DFT results

compound  symmetry  system  functional  remark  magnetic moment per atom [μB/atom]
WCo3AlCu  I4/mmm  -  WC  -  0.1
CuNiCo4  F-43m  -  r2SCAN  -  1.4
TaVIr2O8  Immm  -0.5% (001) biaxial strain  r2SCAN  -  0.0
Co2MnSb  Fm-3m  fixed Co2MnGa cell  r2SCAN  -  1.5
InNiF6  R-3  -1.5% uniaxial strain along [0001]  r2SCAN+rVV10  -  0.4
AlFeB2O6  R-3  -  LDA  not the ground state  0.5
Co2PdPt5  I4/mmm  +2.4% uniaxial deformation along [001]  r2SCAN+rVV10  -  0.8
Sr2MnSnO6  I4/m  fixed Sr2TiSnO6 cell  HSE06  -  0.3
Fe2Pd3Zn  P4/mmm  -  HSE06  -  1.2
NiCo3  Pm-3m  -  PBEsol  -  1.4
Ca2ZrMnO6  Fm-3m  -  PBEsol  not the ground state  0.3
Y4Co4InGa  C2/m  -  HSE06  doubtful: it relaxed to a cell whose proportions differ from the given one's by over 8%  0.6
PrAlSe2  Pm  fixed PrGaSe2 cell  PBEsol+SOC  -  0.5
Ca2ZrFeO6  Fm-3m  -  r2SCAN  -  0.4
YMnCoGe2  F222  -  PBEsol  -  0.5
Ta2Fe3Ni  R-3m  -  HSE06  -  1.3